First-principles data

r2SCAN+rVV10 gives BiCoGaLa₂ (P4/mmm) an average Bader volume per La atom of 23.7 Å³, an average Bader volume per Co atom of 17.1 Å³, an average Bader volume per Ga atom of 22.0 Å³ and an average Bader volume per Bi atom of 42.1 Å³. r2SCAN+rVV10 gives C8H7BrO3 (P21/c) an average Bader volume per C atom of 9.4 Å³, an average Bader volume per H atom of 5.5 Å³, an average Bader volume per O atom of 15.8 Å³ and an average Bader volume per Br atom of 33.7 Å³. r2SCAN meta-GGA predicts that Au₃Ca₂Sn₅ (Cmc2₁) has an average Bader volume per Ca atom of 14.7 Å³, an average Bader volume per Au atom of 27.7 Å³ and an average Bader volume per Sn atom of 26.0 Å³. r2SCAN+rVV10 gives CeRbSe₂ (R3̄m) an average Bader volume per Rb atom of 29.0 Å³, an average Bader volume per Ce atom of 21.7 Å³ and an average Bader volume per Se atom of 40.5 Å³. r2SCAN meta-GGA gives Ba3Ag9In2 (Immm) an average Bader volume per Ba atom of 26.8 Å³, an average Bader volume per Ag atom of 24.5 Å³ and an average Bader volume per In atom of 24.7 Å³. r2SCAN meta-GGA predicts that Ga₆La₂Ni (Fm3̄m) has an average Bader volume per La atom of 21.8 Å³, an average Bader volume per Ni atom of 15.7 Å³ and an average Bader volume per Ga atom of 19.6 Å³. r2SCAN meta-GGA gives Pt3Cu4Zn (Immm) an average Bader volume per Pt atom of 17.6 Å³, an average Bader volume per Cu atom of 10.7 Å³ and an average Bader volume per Zn atom of 10.1 Å³. r2SCAN meta-GGA gives Ba3Ag2Zn4 (C2/m) an average Bader volume per Ba atom of 29.8 Å³, an average Bader volume per Ag atom of 31.4 Å³ and an average Bader volume per Zn atom of 26.6 Å³. r2SCAN meta-GGA gives Hf2AgIn3 (P4/mmm) an average Bader volume per Hf atom of 18.6 Å³, an average Bader volume per Ag atom of 19.7 Å³ and an average Bader volume per In atom of 22.7 Å³. r2SCAN+rVV10 predicts that PtAsBr (P42/mmc) has an average Bader volume per Pt atom of 19.5 Å³, an average Bader volume per As atom of 19.8 Å³ and an average Bader volume per Br atom of 33.9 Å³. r2SCAN meta-GGA predicts that As₂CsH₂O₈Sc (P2₁/c) has an average Bader volume per Cs atom of 35.8 Å³, an average Bader volume per Sc atom of 8.4 Å³, an average Bader volume per H atom of 1.8 Å³, an average Bader volume per As atom of 7.7 Å³ and an average Bader volume per O atom of 16.5 Å³. r2SCAN+rVV10 gives Cl₈Cu₂Sn₃ (C2/m) an average Bader volume per Cu atom of 13.9 Å³, an average Bader volume per Sn atom of 22.6 Å³ and an average Bader volume per Cl atom of 29.9 Å³. r2SCAN+rVV10 predicts that Y2BiSb (I41/amd) has an average Bader volume per Y atom of 17.1 Å³, an average Bader volume per Bi atom of 43.9 Å³ and an average Bader volume per Sb atom of 43.2 Å³. r2SCAN+rVV10 predicts that C7H11N3O5 (P21) has an average Bader volume per C atom of 5.9 Å³, an average Bader volume per H atom of 4.8 Å³, an average Bader volume per O atom of 16.4 Å³ and an average Bader volume per N atom of 13.0 Å³. r2SCAN meta-GGA gives F₇KSc₂ (Cmmm) an average Bader volume per K atom of 20.0 Å³, an average Bader volume per Sc atom of 7.9 Å³ and an average Bader volume per F atom of 14.6 Å³. r2SCAN meta-GGA gives Ba₄Bi₃O₁₀ (I4/mmm) an average Bader volume per Ba atom of 25.0 Å³, an average Bader volume per Bi atom of 14.1 Å³ and an average Bader volume per O atom of 15.4 Å³. r2SCAN meta-GGA predicts that CuGeMg (P4/nmm) has an average Bader volume per Mg atom of 6.4 Å³, an average Bader volume per Cu atom of 14.8 Å³ and an average Bader volume per Ge atom of 27.8 Å³. r2SCAN meta-GGA predicts that AlCoTi (Pnma) has an average Bader volume per Ti atom of 10.5 Å³, an average Bader volume per Co atom of 22.6 Å³ and an average Bader volume per Al atom of 8.1 Å³. r2SCAN meta-GGA gives CuPdPtRh (P4mm) an average Bader volume per Rh atom of 14.0 Å³, an average Bader volume per Pd atom of 15.0 Å³, an average Bader volume per Pt atom of 16.3 Å³ and an average Bader volume per Cu atom of 10.6 Å³. r2SCAN meta-GGA predicts that B2AsP (P-4m2) has an average Bader volume per B atom of 7.6 Å³, an average Bader volume per As atom of 18.0 Å³ and an average Bader volume per P atom of 17.3 Å³. r2SCAN meta-GGA predicts that BiIrO₆Sn (P3̄1c) has an average Bader volume per Bi atom of 17.9 Å³, an average Bader volume per Sn atom of 10.2 Å³, an average Bader volume per Ir atom of 11.5 Å³ and an average Bader volume per O atom of 13.4 Å³. r2SCAN+U predicts that Ca₄O₉U₂ (P3̄c1) has an average Bader volume per Ca atom of 12.2 Å³, an average Bader volume per U atom of 16.1 Å³ and an average Bader volume per O atom of 15.9 Å³. r2SCAN meta-GGA predicts that CoNiZn₄ (Cmmm) has an average Bader volume per Co atom of 13.2 Å³, an average Bader volume per Ni atom of 13.2 Å³ and an average Bader volume per Zn atom of 15.3 Å³. r2SCAN+U+rVV10 predicts that Cl₆CoIr (P1) has an average Bader volume per Co atom of 10.3 Å³, an average Bader volume per Ir atom of 13.9 Å³ and an average Bader volume per Cl atom of 25.6 Å³.